DFT results

## In2AlAs2Sb in P3m1, -1.6% biaxial strain in the (0001) plane
GGA-PBEsol results
remark: without LO-TO splitting
maximum zone-center phonon frequency (no LO-TO splitting): 341 cm^-1